Compound & Case & Theory & Remark & Activation energy relative to the start of the reaction path [eV] & TS energy relative to isolated reactants [eV] \\
\hline
bare α-quartz SiO2(0001), closed by siloxane bridges & etch step (*O)2SiF2 + HF(g) + NH3(g) → (*O)SiF3 + *OH + NH3(g) (HF breaking the Si-O back bond, with NH3 as the proton's relay; once the site has reacted with 2 HF), 1.44 nm² cell & rev-vdW-DF2//r2SCAN+rVV10 & r2SCAN+rVV10 missed its lab check on barriers; a barrierless path may exist; a higher saddle may lie on the way; the saddle covers only a later part of the step & 0.32 & -1.03 \\